r²SCAN predicts that hydrogen interstitial defect in amorphous In-Si-Zn oxide of metal composition In:Si:Zn = 3:1:2 (charge -1, with H bonded to In at 1.85 Å, In at 2.27 Å, and 2.66 Å from the nearest O) (remark: a learned potential made the glass; this method's wavenumbers just missed their lab check) has an ω_max of H (harmonic) of 1298 cm^-1 and a net charge on H by Bader partitioning of -0.44 e.